Computed values

theta-aluminum oxide, fluorine substituting for oxygen, defect charge 0, S = 1/2, O position (3 × Al, d_avg = 1.79 Å), ~Cs point symmetry by PBEsol on HSE06 geometries (remark: this charge is never the stable one) -> summed spin population Σρ(Al) 0.59 electrons, summed spin population Σρ(F) 0.10 electrons, summed spin population Σρ(O) 0.31 electrons
AlN (aluminum nitride), silicon substituting for nitrogen, defect charge +1, total spin 1, approximate point group Cs by DFT-HSE06 -> summed spin population Σρ(Al) 0.46 electrons, summed spin population Σρ(N) 0.58 electrons, summed spin population Σρ(Si) 0.96 electrons